Simulation summary

crystal  symmetry  measured  functional  enthalpy of formation [eV per atom]
Mn1 O4 S1  Fdd2, #43  Mn1 O4 S1 (Cmcm): formation enthalpy -254.6 kcal/mol (298 K, evaluated from literature data)  r2SCAN+U  -1.83
Pd3 Te3 Y2  Imm2, #44  -  r2SCAN+rVV10  -1.08